{"compound": "a-InGaZnO₄", "system": "Ga atom (bonded to 4 O; 3.91 Å from the defect) at interstitial H (charge -1; as a hydroxyl; nearest metals Ga at 2.4 Å, Ga at 2.4 Å, Zn at 2.6 Å, Zn at 3.1 Å and Zn at 3.1 Å)", "method": "HSE06 on r2SCAN geometries", "remark": "such values missed their lab check; a learned potential made the glass; metals trap two of the electrons, and in HSE06 such forms are almost never as stable as charge +1; includes a lasting rearrangement of the glass", "⁷¹Ga NMR quadrupolar coupling parameter C_Q [MHz]": -15.4}